Calculated properties

SnBiLuO$_6$ (space group P2/c, monoclinic); r²SCAN+rVV10; mean atomic volume: 12.3 Å³ per atom
MnCuN (space group P4/mmm, tetragonal); DFT-r2SCAN; heat of formation: -0.25 eV atom⁻¹
Cu3O2 (space group Cmmm); r²SCAN+U; heat of formation: -0.61 eV atom⁻¹
Mo$_2$MgCuN$_3$ (space group P1, triclinic); DFT-r2SCAN; density: 7.39 g/cm3; energy relative to competing phases: 91 meV per atom; cohesive energy E$_c$: 5.14 eV atom⁻¹; density of states at the Fermi energy: 0.17 per eV per atom
Fe$_2$Sr$_3$O$_5$ (space group Cmmm, orthorhombic); r²SCAN+U; density: 5.32 g/cm3; energy relative to competing phases: 88 meV per atom
NiAl$_5$O$_{12}$H$_6$ (space group Pmn2$_1$, orthorhombic); r²SCAN+U; heat of formation: -2.30 eV atom⁻¹
Mg$_3$BiO$_5$ (space group P6$_3$/mmc, hexagonal); r²SCAN+rVV10; total magnetic moment per atom: 0.00 μB per atom
In$_4$Mg$_3$Te$_9$ (space group C2, monoclinic), light: sun, lifetime: 1, gap: HSE06, bands: semilocal; a photovoltaic cell's simulation (drift-diffusion, with HSE06's gap and AMSET on r²SCAN's bands); η$_{cell}$ under solar irradiation: 17.9 %; V$_{oc}$ under sunlight: 0.93 V; short-circuit responsivity under the solar spectrum: 241 mA/W; FF under sunlight: 80 %
MgO (space group Fm-3m); r²SCAN+rVV10; total magnetic moment per atom: 0.00 μB per atom
MgBa$_2$Te$_3$ (space group Pnma, orthorhombic); DFT-r2SCAN; calculated minimum direct energy gap: 1.94 eV
WAl$_2$O$_6$ (space group P4$_2$/mnm, tetragonal); DFT-r2SCAN; density: 6.41 g/cm3; energy relative to competing phases: 11 meV per atom; cohesive energy E$_c$: 6.42 eV atom⁻¹
Ta$_3$ZrB$_6$ (space group Amm2, orthorhombic); DFT-r2SCAN; B$_0$: 289 GPa